Computed values

1. amorphous HfO2 film surface with an areal OH density of 6.7/nm², reaction Ru(tmm)(CO)3 → Ru(tmm)(CO)2* + CO (Ru(tmm)(CO)3 = tricarbonyl(trimethylenemethane)ruthenium) at a full inhibitor layer of butylphosphonic acid (bound by BuPO3H2 + OH* → PC4H10O3* + H2O; 3.3 per nm²), less one molecule per cell,, 1.19 nm² cell: r2SCAN+rVV10 (remark: an unconfirmed saddle; one patch of a glass that a learned potential made) d(Ru–O) of the reacting pair at the TS 2.66 Å, d(Ru–C) of the reacting pair at the TS 2.71 Å
2. amorphous SiO2 with 4.1 OH per nm², reaction Ru(tmm)(CO)3 → Ru(tmm)(CO)2* + CO (Ru(tmm)(CO)3 = tricarbonyl(trimethylenemethane)ruthenium) at a full inhibitor layer of HCOOH (bound by HCOOH + OH* → CHO2* + H2O; 4.1 per nm²), 1.45 nm² cell: r2SCAN+rVV10 (remark: an unconfirmed saddle; one patch of a glass that a learned potential made; the slab has a lower form) d(Ru–O) of the reacting pair at the TS 2.82 Å, d(Ru–C) of the reacting pair at the TS 2.94 Å
3. clean ruthenium (0001) surface, reaction RuO4 → RuO3* + O* at a full inhibitor layer of butanal (bound by butanal → C4H7O* + ½ H2; 3.8 per nm²), 1.57 nm² cell: r2SCAN+rVV10 (remark: the inhibitors move aside, over an unknown barrier) shorter reacting Ru-O distance at the transition state 2.12 Å, transition-state Ru-O distance of the reacting pairs, longer of the two 2.28 Å, saddle-point distance dTS between the reacting Ru atoms 2.54 Å
4. amorphous Ta2O5 film surface with an areal OH density of 4.7/nm², reaction Ru(tmm)(CO)3 → Ru(tmm)(CO)2* + CO (Ru(tmm)(CO)3 = tricarbonyl(trimethylenemethane)ruthenium) at a full inhibitor layer of (dimethylamino)trimethylsilane (bound by SiMe3(NMe2) + H* → SiC3H9* + C2H7N; 3.9 per nm²), less one molecule per cell,, 1.27 nm² cell: r2SCAN+rVV10 (remark: one patch of a glass that a learned potential made; the slab has a lower form) d(Ru–O) of the reacting pair at the TS 2.77 Å, d(Ru–C) of the reacting pair at the TS 2.97 Å
5. a-Si3N4 with 4.3 NH2/nm² and 4.3 NH/nm², reaction [C4H8O]* + Ru(tmm)(CO)3 → [C4H8O]Ru(tmm)(CO)2* + CO (Ru(tmm)(CO)3 = tricarbonyl(trimethylenemethane)ruthenium) at a full inhibitor layer of butanal (bound by butanal → C4H8O*; 0.9 per nm²), 1.16 nm² cell: r2SCAN+rVV10 (remark: a spectator ligand has slipped on or left its metal; one patch of a glass that a learned potential made; the slab has a lower form) d(Ru–O) of the reacting pair at the TS 2.48 Å, d(Ru–C) of the reacting pair at the TS 2.72 Å